Simulation summary

LiCuSb (P63mc) by PBEsol → ρ<sub>calc</sub> 6.121 g cm⁻³, nearest-neighbor distance averaged over all atoms 2.636 Å, cell parameter a 4.362 Å, lattice constant c 6.329 Å, average nearest-neighbor distance at the 7-coordinate Cu site 2.669 Å